DFT results

As1 O10 P1 Sb2 (space group C2, No. 5) was studied in LDA, where its orientationally averaged effective hole mass (harmonic average) equals 2.315 m_0. Within optB88-vdW, a two-dimensional structure of Mo1 S2 Se2 W1 (space group Cm, No. 8) (2 layers) is found to have an orientationally averaged effective hole mass (harmonic average) of 1.324 m_0. ordered In0.25Al0.75As (space group Amm2, No. 38) was studied in vdW-DF-C09, where its orientationally averaged effective hole mass (harmonic average) equals 0.189 m_0. Within PBEsol, a sheet of MoO3-II (space group P21/m) (2 layers) is found to have an orientationally averaged effective hole mass (harmonic average) of 1.177 m_0. Within rVV10, a two-dimensional structure of 2H-molybdenum(IV) telluride (3 layers) is found to have an orientationally averaged effective hole mass (harmonic average) of 1.605 m_0. Within r2SCAN, Ge2 Mg1 O5 (space group Cmcm, No. 63) (remark: doubtful) is found to have an orientationally averaged effective hole mass (harmonic average) of 2.133 m_0. Cd1 Mo1 O6 Te1 (space group P-421m, No. 113) was studied in r2SCAN+D3(BJ) (remark: doubtful), where its orientationally averaged effective hole mass (harmonic average) equals 3.985 m_0. Within r2SCAN+D3(BJ), a two-dimensional structure of S1 Se5 Sn3 (space group Cm, No. 8) (4 layers) is found to have an orientationally averaged effective hole mass (harmonic average) of 0.412 m_0. magnesium metavanadate (space group Amm2, No. 38) was studied in PBEsol (remark: doubtful), where its orientationally averaged effective hole mass (harmonic average) equals 2.225 m_0. Sn2ZrGeSi4O16 (space group Fmmm) was studied in PBEsol, where its orientationally averaged effective hole mass (harmonic average) equals 1.618 m_0. Within PW91, ordered Sn0.5Si0.5O2 (space group P21, No. 4) (remark: doubtful) is found to have an orientationally averaged effective hole mass (harmonic average) of 5.487 m_0. Within PBEsol, InGaSeTe (space group R3m) is found to have an orientationally averaged effective hole mass (harmonic average) of 0.157 m_0. A two-dimensional structure of Ga3 S1 Se2 (space group Cm, No. 8) (2 layers) was studied in LDA (remark: doubtful), where its orientationally averaged effective hole mass (harmonic average) equals 2.069 m_0. In1 O3 Sc1 (space group R32, No. 155) was studied in PBEsol (remark: doubtful), where its orientationally averaged effective hole mass (harmonic average) equals 1.392 m_0. C3 Li1 N3 Na2 O3 (space group Cm, No. 8) was studied in PBE, where its orientationally averaged effective hole mass (harmonic average) equals 2.560 m_0 and its maximum zone-centre vibrational frequency of the computational cell equals 2245 cm-1. Within PBE, Al1 As1 Ga2 N1 P1 (space group C2221, No. 20) is found to have an orientationally averaged effective hole mass (harmonic average) of 0.656 m_0 and a ΔH_mix relative to Ga2AlAs2P (I-4m2) and Ga2AlN2P (I-4m2) of 46.72 meV/atom.